Simulation summary

An O atom (bonded to 2 Ga and 2 Zn; 3.61 Å from the defect) at an O vacancy holding two H (charge +2; as one H on metal and a hydroxyl; the missing O was bonded to 1 In and 3 Zn; nearest metals Zn at 2.0 Å, Zn at 2.0 Å, In at 2.1 Å, Zn at 2.4 Å and Zn at 3.6 Å) in amorphous multicomponent oxide with In, Ga and Zn cations in a mole ratio of 1:1:2 was studied in LAK on r²SCAN geometries (remark: such values missed their lab check; a learned potential made the glass), where its ¹⁷O QCC (C_Q) equals 1.98 MHz. Within LAK on r²SCAN geometries, an O atom (bonded to 2 In and 1 Zn; 3.59 Å from the defect) at an O vacancy holding one H (charge +1; as H on metal; the missing O was bonded to 1 In and 2 Zn; nearest metals In at 1.9 Å, Zn at 2.2 Å, Zn at 2.3 Å, Zn at 3.3 Å and In at 4.1 Å) in low-density amorphous structure of InGaZnO₄ at 5.24 grams per cubic centimetre (remark: such values missed their lab check; a learned potential made the glass; includes a lasting rearrangement of the glass) is found to have a ¹⁷O QCC (C_Q) of 2.26 MHz. An O atom (bonded to 2 Ga and 1 Zn; 2.56 Å from the defect) at an O vacancy holding one H (charge -1; as H on metal; the missing O was bonded to 1 Ga and 3 Zn; nearest metals Ga at 1.6 Å, Zn at 1.6 Å, Ga at 2.0 Å, Ga at 3.2 Å and Ga at 3.3 Å) in amorphous multicomponent oxide with In, Ga and Zn cations in a mole ratio of 1:3:2 was studied in LAK on r²SCAN geometries (remark: such values missed their lab check; a learned potential made the glass; it may ionize in a larger cell; metals trap two of the electrons, and in HSE06 such forms are almost never as stable as charge +1), where its ¹⁷O QCC (C_Q) equals 3.92 MHz. Within HSE06 on r²SCAN geometries, an O atom (bonded to 3 Ga; 2.66 Å from the defect) at an O vacancy holding one H (charge +1; as H on metal; the missing O was bonded to 4 Ga; nearest metals Ga at 1.8 Å, Ga at 2.1 Å, Ga at 2.2 Å, Ga at 2.3 Å and Ga at 3.4 Å) in amorphous-phase Ga₂O₃ (remark: such values missed their lab check; a learned potential made the glass) is found to have a ¹⁷O QCC (C_Q) of 5.81 MHz.